r2SCAN+rVV10 predicts that monoclinic (P21/c) Hf₀.₅Zr₀.₅O₂ with Gd on 3.12% and Sc on 3.12% of cation sites and compensating vacancies on 1.56% of O sites (unstressed, disorder represented by a single Hf₁₅Zr₁₅GdScO₆₃ quasirandom cell) has a mean static permittivity (at fixed strain) of 18.3, a lowest principal static permittivity (at fixed strain) of 15.2, a middle principal static permittivity (at fixed strain) of 19.1 and a highest principal static permittivity (at fixed strain) of 20.5.
PBE0-D3(BJ)//ωB97X-D3(BJ) predicts that the reaction SnCl₃(O₂CH)(g) + e⁻ → SnCl₃(g) + O₂CH⁻(g) (remark: not checked against measurements) has a thermochemical threshold energy at 0 K of 0.04 eV.
ωB97M-V//ωB97X-D3(BJ) gives the gas-phase dissociative ionization e⁻ + GeH2I → GeHI + H⁺ + 2 e⁻ (remark: not checked against measurements) a thermochemical threshold energy at 0 K of 15.35 eV.
PBEsol ΔSCF on r2SCAN+rVV10 geometries gives an Al atom (bonded to H and 3 Cl) of intact adsorbed AlCl3 on Si₀.₅Ge₀.₅(100)-(2×1) slab whose dimer atoms each carry one H (adsorbate coverage of 0.82 per nm²) (remark: its lab check passed, but had no case like this; one random arrangement of the alloy; its calibration, in a metal, may not carry over) a core-level Al 2p3/2 binding energy (from the vacuum level of the adsorbate-free surface, calibrated to one measured line) of 79.36 eV.
r2SCAN gives arsenic incorporated on the silicon sublattice in orthorhombic silicon carbodiimide nitride (Si₂CN₄) (No. 41) (remark: this charge state isn't settled) a Bader charge of the As atom (defect charge -3) of 0.54 e.
r2SCAN with semicore states gives an O atom (bonded to 4 In at 2.16 to 2.32 Å) (the lower in coupling of 2 such) in a-In-Zn-O (cation ratio In:Zn = 5:1) (melt-quench model no. 2, without defects) (remark: such values missed their lab check; a learned potential made the glass) a quadrupole coupling C_Q of ¹⁷O of -2.99 MHz.
r2SCAN predicts that the 18 Ga atoms in amorphous In-Ga-Zn oxide (In:Ga:Zn = 1:1:2) (defect-free, quenched sample 1) (remark: not checked against measurements; a learned potential made the glass) has a mean initial-state Ga 1s binding-energy shift (of the 15 bonded to 4 O, relative to the mean of all) of -0.03 eV and a mean initial-state Ga 1s binding-energy shift (of the 3 bonded to 5 O, relative to the mean of all) of 0.15 eV.
r2SCAN on HSE06 geometries gives an oxygen monovacancy neighboring aluminum incorporated on the titanium sublattice in rutile titanium(IV) oxide (charge 0, spin 1/2, about C1 symmetry, nucleus: O with 1 Al at 1.76 Å and 2 Ti at 1.84 to 2.01 Å, 2.01 Å from the atom with the most spin) a quadrupole coupling eQVzz/h of ¹⁷O of 1.29 MHz and a net spin on the atom (in its Voronoi cell) of 0.008 electrons.
r2SCAN predicts that an In atom (bonded to 5 O; to 6 O without the defect; 2.87 Å from the defect) at interstitial H (charge -1; as H on metal; nearest metals Zn at 1.7 Å, In at 1.9 Å, Zn at 2.7 Å, In at 2.9 Å and Ga at 3.3 Å) in glassy InGaZnO₄ (remark: not checked against measurements; a learned potential made the glass; usually not the lowest form at this charge; includes a lasting rearrangement of the glass; without the cell's charged background, about 0.2 eV higher per unit of positive charge; with the core hole its sign may differ) has an initial-state In 1s binding-energy shift (relative to its element's mean in the defect-free film) of -0.13 eV and an initial-state In 1s binding-energy shift (relative to the same atom without the defect) of -0.13 eV.
r2SCAN-D4//ωB97X-D3(BJ) predicts that the gas-phase dissociative electron attachment e⁻ + SiF2(NHtBu) → SiF(NHtBu)⁻ + F (remark: not checked against measurements) has a thermochemical threshold energy at 0 K of 4.85 eV.
RPBE//rev-vdW-DF2 gives the reaction C2H2* → 2 CH* on Ru(0001) (remark: not checked against measurements) a reaction energy (each species adsorbed separately) of -0.38 eV.
r2SCAN predicts that a Zn atom (bonded to 3 O; 3.61 Å from the defect) at interstitial H (charge +1; as a hydroxyl; nearest metals Ga at 2.3 Å, Zn at 2.3 Å, Ga at 2.4 Å, Ga at 2.6 Å and Zn at 2.8 Å) in a-Ga-Zn-O (cation ratio Ga:Zn = 1:1) (remark: such values missed their lab check; a learned potential made the glass) has a quadrupole coupling C_Q of ⁶⁷Zn of 42.8 MHz and a field-gradient asymmetry η of 0.61.
ωB97M-V//ωB97X-D3(BJ) predicts that gaseous Hf(EtCp)⁺ (singlet, cation of: (ethylcyclopentadienyl)hafnium) (remark: a ground state's spin is unsure; spin-contaminated) has an electronic energy of the triplet relative to the singlet of 0.13 eV.
RPBE at r2SCAN's lattice predicts that germanium incorporated on the silicon sublattice neighboring carbon incorporated on the silicon sublattice in low quartz (silicon(IV) oxide) (defect charge +1, C1 point symmetry) has a mean distance from C to 3 O neighbours (for the defect's C) of 1.295 Å.
rev-vdW-DF2 gives gaseous Ru(C5H4Br)(C5H5) (C5H4Br has SMILES Brc1ccc[cH-]1) (from the crystal with space group P21/m, 2 formula units per primitive cell) a dipole moment of 1.87 D, a lowest harmonic wavenumber of 25 cm-1 and a mean Ru-C bond length of 2.181 Å.
harmonic transition-state theory on optB88-vdW//rev-vdW-DF2 gives cyclo[CH₂CH₂CH₂CH₂CH₂CH₂]* to cyclo[CH₂CH₂CH₂CH₂CH₂CH]* + H* over Si-terminated C54-TiSi₂(111) (remark: the same calculation in rev-vdW-DF2 missed its lab check on barriers) a log10 of the forward rate constant in s⁻¹ (200 °C) of -3.2, a log10 of the forward rate constant in s⁻¹ (300 °C) of -0.6, a log10 of the forward rate constant in s⁻¹ (400 °C) of 1.3, a log10 of the backward rate constant in s⁻¹ (300 °C, per site at unit coverages) of 1.4 and a log10 of the reaction probability per collision from the gas (300 °C) of -11.3.